Computed values

| crystal | symmetry | system | functional | remark | result |
|---|---|---|---|---|---|
| rhombohedral GaAl₃O₆ | R3, rhombohedral | +0.75% biaxial strain in the (0001) plane | LDA | - | strain energy 1.652 meV atom⁻¹; half-trace of the in-plane stress tensor (compression negative) 4.163 GPa |
| MnFeCo2 | P2/m | - | PBEsol | without LO-TO splitting | highest phonon wavenumber at q = 0 (without LO–TO splitting) 314 cm-1 |